Calculated properties

| Crystal | Symmetry | Functional | Result |
|---|---|---|---|
| TlIn3F10 | Pmma | r2SCAN | m_h* along a 2.8 m_0; m*_h,∥c 8.3 m_0 |
| La4Ni2Ag3 | P2/m | r2SCAN | real part of the dielectric function at 633 nm -4.3; imaginary part of the dielectric constant at a wavelength of 633 nm 15 |
| C24H28N4O4 | P-1 | HSE06 | computed minimum direct band gap 3.76 eV; computed electronic band gap E_g with SOC included 3.74 eV |
| La4Rh2Ag5 | P2/m | r2SCAN | closest Ag–Ag contact distance 2.78 Å; minimum La–Rh interatomic distance 2.79 Å; minimum Rh–Ag interatomic distance 2.82 Å |
| Cs2Sc2ZrTe6 | C2/m, #12 | r2SCAN+rVV10 | computed minimum direct band gap with spin-orbit coupling 0.80 eV |
| Rb4VTe4 | P4_2/nmc, #137 | r2SCAN+rVV10 shifted to the HSE06 gap | n_o(589 nm) 2.54; n (E ∥ c, λ = 589 nm) 2.99 |
| Ba2Ga3Al | Cm | r2SCAN | mean Bader charge on barium atoms 1.11 e; mean Bader charge on gallium atoms -0.78 e; mean Bader charge on aluminum atoms 0.11 e |
| CsAcSnS3 | P2_1/m, #11 | r2SCAN+rVV10 | V_zz(Sn) -14.4 ×10²¹ V/m²; tin electric field gradient (EFG) asymmetry parameter 0.04 |
| Cs3Al2Bi3 | P2_1/m, #11 | r2SCAN+rVV10 | VB1–VB2 splitting 0.03 eV |
| Ca8Au2N3 | C2/m, #12 | r2SCAN | heat of formation -0.82 eV per atom |
| AgF2 | Cmce, #64 | r2SCAN+rVV10 | V_zz(Ag) -12.6 ×10²¹ V/m²; silver electric field gradient (EFG) asymmetry parameter 0.11; V_zz(F) 14.0 ×10²¹ V/m²; fluorine electric field gradient (EFG) asymmetry parameter 0.38 |
| NbRh5Zn2 | I4/mmm, #139 | r2SCAN | hyperbolic bandwidth 0.00 eV; mean interband ε″ (800–2500 nm) 55 |
| TlMgBr2Cl | P4/mmm, #123 | r2SCAN+rVV10 | E above hull 46 meV atom⁻¹; E_coh per atom 3.21 eV per atom; ρ 5.17 g/cm³; formation energy E_f calculated with spin–orbit coupling (SOC) -1.485 eV per atom |
| Ca3Ga2Ge2 | C2/m, #12 | r2SCAN | elastic stiffness C46 7.4 GPa |
| FeRh12B6 | Im-3, #204 | r2SCAN | highest NQR transition frequency for B 0.214 MHz |
| Ba3CeRe2N8 | P-3m1, #164 | r2SCAN | V_zz(Ce) -17.1 ×10²¹ V/m²; cerium electric field gradient (EFG) asymmetry parameter 0.00; V_zz(Re) -5.35 ×10²¹ V/m²; rhenium electric field gradient (EFG) asymmetry parameter 0.00; magnitude of e²qQ/h at the Re site 251 MHz; highest NQR transition frequency for Re 75.3 MHz |